We ran transition-state theory on optB88-vdW//r2SCAN+rVV10 (no better than guessing on published processes) on the initial uptake of RuO4 with no inhibitor on bare Ru(0001) versus hydroxylated wurtzite ZnO(0001), with 5.6 bridging OH per nm² (precursor at 10 Pa) (remark: r2SCAN+rVV10 missed its lab check on sticking probabilities; first steps on ideal surfaces, not a film's selectivity; the limits are for a further step that takes 1 s or no time; this approach missed its lab check on selectivity; uptake on Ru(0001) may be too high; uptake on ZnO is rough) and found that its lower limit of log10 of the uptake rate on Ru(0001) over that on ZnO (150 °C) is 0.0, its lower limit of log10 of the uptake rate on Ru(0001) over that on ZnO (250 °C) is 0.0, its lower limit of log10 of the uptake rate on Ru(0001) over that on ZnO (350 °C) is 0.0, its upper limit of log10 of the uptake rate on Ru(0001) over that on ZnO (150 °C) is 6.4, its upper limit of log10 of the uptake rate on Ru(0001) over that on ZnO (250 °C) is 8.4 and its upper limit of log10 of the uptake rate on Ru(0001) over that on ZnO (350 °C) is 9.7.